Formula, Space group, Method, Result
ScCoB, Pnma, DFT-r2SCAN, average volume of scandium atoms by Bader partitioning 10.0 Å3; average volume of cobalt atoms by Bader partitioning 13.8 Å3; average volume of boron atoms by Bader partitioning 12.0 Å3
Pd4Pt3Ga, C2/m, DFT-r2SCAN, average volume of palladium atoms by Bader partitioning 14.6 Å3; average volume of platinum atoms by Bader partitioning 17.0 Å3; average volume of gallium atoms by Bader partitioning 10.3 Å3